Computed values

Q: What does RPBE give for N replacing O (N_O) (site 2 of 2) in ZnFe₂HfO₆ [R3] (1 of 24 replaced) (remark: doubtful: it includes the strain energy of another functional's geometry)?
A: The substitutional energy is 3.70 eV.